Simulation summary

## C13H20Cl2N2Ru (Cc, No. 9)
r²SCAN+rVV10 results
C 2p orbital occupancy per atom: 2.9
band center ε_2p − E_VBM of occupied C states: -5.25 eV
Cl 3p orbital occupancy per atom: 5.5
band center ε_3p − E_VBM of occupied Cl states: -2.25 eV

## YLa3Te6 (P2_1/c, No. 14)
r²SCAN+rVV10 results
La 5d orbital occupancy per atom: 1.8
La 4f orbital occupancy per atom: 0.2
band center ε_4f − E_VBM of occupied La states: -1.29 eV
Y 4d orbital occupancy per atom: 1.9
Te 5s orbital occupancy per atom: 1.7
band center ε_5s − E_VBM of occupied Te states: -10.31 eV

## CsCmS4 (P4/nbm, No. 125)
r²SCAN+rVV10 results
Cs 5p orbital occupancy per atom: 6.0
band center ε_5p − E_VBM of occupied Cs states: -8.83 eV
per-atom curium 6d orbital population (occupied states): 2.0
per-atom curium 5f orbital population (occupied states): 7.1
ε_5f − E_VBM (Cm, occupied states): -2.89 eV
S 3p orbital occupancy per atom: 4.5

## VIn2F4 (I4/mmm, No. 139)
r²SCAN+U results
In 5s orbital occupancy per atom: 1.8
band center ε_5s − E_VBM of occupied In states: -3.68 eV
In 5p orbital occupancy per atom: 0.5
band center ε_5p − E_VBM of occupied In states: -5.85 eV
V 3d orbital occupancy per atom: 3.4
band center ε_3d − E_VBM of occupied V states: -0.81 eV

## Au6Ag (P4/mmm, No. 123)
r2SCAN meta-GGA results
Ag 4d orbital occupancy per atom: 9.9
silver 4d band centre (filled states only, Fermi level at zero): -4.63 eV
Au 5d orbital occupancy per atom: 9.8
gold 5d band centre (filled states only, Fermi level at zero): -4.09 eV

## Cs2PbC2O6 (R-3m, No. 166)
r2SCAN meta-GGA results
C 2p orbital occupancy per atom: 1.4
band center ε_2p − E_VBM of occupied C states: -5.74 eV
O 2p orbital occupancy per atom: 4.8
band center ε_2p − E_VBM of occupied O states: -2.91 eV

## Li3Mg2PdO6 (C2/m)
r2SCAN meta-GGA results
Pd 4d orbital occupancy per atom: 7.7
palladium 4d band centre (filled states only, Fermi level at zero): -4.11 eV
O 2p orbital occupancy per atom: 5.2
oxygen 2p band centre (filled states only, Fermi level at zero): -2.12 eV

## FeP4O11 (iron(II) ultraphosphate) (P2_1/c, No. 14)
r²SCAN+U results
Fe 3d orbital occupancy per atom: 6.1
band center ε_3d − E_VBM of occupied Fe states: -3.29 eV
P 3p orbital occupancy per atom: 0.9
band center ε_3p − E_VBM of occupied P states: -7.79 eV
O 2p orbital occupancy per atom: 4.7
band center ε_2p − E_VBM of occupied O states: -5.58 eV

## C16H13BrO (P-1, No. 2)
r²SCAN+rVV10 results
C 2p orbital occupancy per atom: 2.8
band center ε_2p − E_VBM of occupied C states: -4.41 eV
H 1s orbital occupancy per atom: 0.7
band center ε_1s − E_VBM of occupied H states: -5.26 eV
O 2p orbital occupancy per atom: 4.6
band center ε_2p − E_VBM of occupied O states: -2.64 eV

## FeMnLaSrO6 (Pmma, No. 51)
r²SCAN+U results
Fe 3d orbital occupancy per atom: 5.6
band center ε_3d − E_VBM of occupied Fe states: -5.54 eV
O 2p orbital occupancy per atom: 5.0
band center ε_2p − E_VBM of occupied O states: -2.68 eV

## In6Sr5 (P-6m2, No. 187)
r2SCAN meta-GGA results
In 5s orbital occupancy per atom: 1.3
indium 5s band centre (filled states only, Fermi level at zero): -5.19 eV
In 5p orbital occupancy per atom: 2.7
indium 5p band centre (filled states only, Fermi level at zero): -1.90 eV

## AlFeCuSe4 (P4_122, No. 91)
r2SCAN meta-GGA results
Cu 3d orbital occupancy per atom: 9.7
copper 3d band centre (filled states only, Fermi level at zero): -2.38 eV
Fe 3d orbital occupancy per atom: 6.5
iron 3d band centre (filled states only, Fermi level at zero): -3.11 eV
Al 3p orbital occupancy per atom: 1.8
Se 4p orbital occupancy per atom: 4.6

## ZnSbF6 (R-3)
r2SCAN meta-GGA results
Zn 3d orbital occupancy per atom: 9.9
zinc 3d band centre (filled states only, Fermi level at zero): -5.99 eV
Sb 5s orbital occupancy per atom: 1.3
antimony 5s band centre (filled states only, Fermi level at zero): -7.33 eV
Sb 5p orbital occupancy per atom: 0.9
antimony 5p band centre (filled states only, Fermi level at zero): -7.65 eV

## ordered Ba0.25Ca0.75 (Pm-3m, No. 221)
r2SCAN meta-GGA results
Ba 5p orbital occupancy per atom: 6.0
barium 5p band centre (filled states only, Fermi level at zero): -14.36 eV

## Cd4Mg2Sr (I4/mmm, No. 139)
r2SCAN meta-GGA results
Cd 4d orbital occupancy per atom: 10
cadmium 4d band centre (filled states only, Fermi level at zero): -9.27 eV

## LaCo2Ga9 (P6/mmm)
r2SCAN meta-GGA results
La 5d orbital occupancy per atom: 1.9
lanthanum 5d band centre (filled states only, Fermi level at zero): -2.94 eV
La 4f orbital occupancy per atom: 0.2
lanthanum 4f band centre (filled states only, Fermi level at zero): -1.68 eV
Co 3d orbital occupancy per atom: 8.0
cobalt 3d band centre (filled states only, Fermi level at zero): -2.44 eV

## RbTl2V3F12 (R-3m)
r²SCAN+U results
Rb 4p orbital occupancy per atom: 6.0
band center ε_4p − E_VBM of occupied Rb states: -9.57 eV
Tl 6s orbital occupancy per atom: 1.9
band center ε_6s − E_VBM of occupied Tl states: -3.53 eV
Tl 6p orbital occupancy per atom: 0.4
band center ε_6p − E_VBM of occupied Tl states: -4.67 eV

## Mg5Sc2Y (I4/mmm, No. 139)
r2SCAN meta-GGA results
Y 4d orbital occupancy per atom: 3.0
yttrium 4d band centre (filled states only, Fermi level at zero): -1.17 eV
Sc 3d orbital occupancy per atom: 2.1
scandium 3d band centre (filled states only, Fermi level at zero): -0.95 eV

## Ir3NiB3 (R-3, No. 148)
r2SCAN meta-GGA results
Ni 3d orbital occupancy per atom: 8.7
nickel 3d band centre (filled states only, Fermi level at zero): -2.82 eV
Ir 5d orbital occupancy per atom: 7.8
iridium 5d band centre (filled states only, Fermi level at zero): -4.06 eV
B 2p orbital occupancy per atom: 2.5
boron 2p band centre (filled states only, Fermi level at zero): -5.54 eV

## Gd2Ce8O19 (P-4m2, No. 115)
r2SCAN meta-GGA results
Gd 4f orbital occupancy per atom: 7.1
band center ε_4f − E_VBM of occupied Gd states: -2.20 eV
O 2p orbital occupancy per atom: 4.7
band center ε_2p − E_VBM of occupied O states: -1.70 eV

## BaFe2Nb4O14 (P-1)
r²SCAN+U results
Ba 5p orbital occupancy per atom: 5.9
band center ε_5p − E_VBM of occupied Ba states: -10.78 eV
Fe 3d orbital occupancy per atom: 5.6
band center ε_3d − E_VBM of occupied Fe states: -5.48 eV
Nb 4d orbital occupancy per atom: 2.6
band center ε_4d − E_VBM of occupied Nb states: -3.28 eV

## Pd4IrTi5 (P4/mmm, No. 123)
r2SCAN meta-GGA results
Ti 3d orbital occupancy per atom: 2.8
titanium 3d band centre (filled states only, Fermi level at zero): -1.95 eV
Ir 5d orbital occupancy per atom: 7.9
iridium 5d band centre (filled states only, Fermi level at zero): -3.56 eV
Pd 4d orbital occupancy per atom: 9.2
palladium 4d band centre (filled states only, Fermi level at zero): -3.82 eV

## Mn12Sr2P7 (P-6, No. 174)
r2SCAN meta-GGA results
Mn 3d orbital occupancy per atom: 5.7
manganese 3d band centre (filled states only, Fermi level at zero): -3.09 eV
P 3p orbital occupancy per atom: 4.2
phosphorus 3p band centre (filled states only, Fermi level at zero): -4.63 eV

## Ni12Ti3Si (P4/mmm, No. 123)
r2SCAN meta-GGA results
Ti 3d orbital occupancy per atom: 3.0
titanium 3d band centre (filled states only, Fermi level at zero): -3.07 eV
Ni 3d orbital occupancy per atom: 8.9
nickel 3d band centre (filled states only, Fermi level at zero): -2.38 eV
Si 3p orbital occupancy per atom: 3.1
silicon 3p band centre (filled states only, Fermi level at zero): -5.24 eV